DFT results

Task: estimate the DFT (r2SCAN) result for an In atom (bonded to 5 O at 2.08 to 2.23 Å) (the lower in coupling of 2 such) in amorphous In2O3 (defect-free, quenched sample 4) (remark: such values missed their lab check, which had only other elements; a learned potential made the glass; the sign means little, as η is near 1).
Answer: C_Q(¹¹⁵In) -92 MHz and quadrupolar asymmetry parameter η_Q 0.93